r2SCAN predicts that Y$_{4}$Pt$_{3}$Cu intermetallic (space group #25) has a resistivity times mean free path along worst axis of 31.9 ×10⁻¹⁶ Ω m². r2SCAN predicts that TiNiIrGa intermetallic (space group #119) has a quadrupole coupling size (Ni) of 17.9 MHz, a highest NQR line (Ni) of 8.95 MHz, a field gradient Vzz (Ga) of 2.19 ×10²¹ V/m², a field gradient's asymmetry (Ga) of 0.00, a quadrupole coupling size (Ga) of 9.06 MHz and a highest NQR line (Ga) of 4.53 MHz.